DFT results

When the hafnium niobium vanadium carbide HfNb2VC4 [P4/mmm, No. 123] is calculated with r2SCAN+SOC, the calculated electronic band gap is 0.00 eV.

When Al3P2As [P-4m2, No. 115] (at p = 1 GPa) is calculated with SCAN, the calculated electronic band gap is 1.72 eV.

We ran r2SCAN+SOC on the vanadium platinum telluride VPtTe4 [P-3m1, No. 164] and found that its calculated electronic band gap is 0.00 eV.

We ran B3LYP on ordered Ba0.5Sr0.5Te [R3m, No. 160] and found that its calculated electronic band gap is 2.92 eV.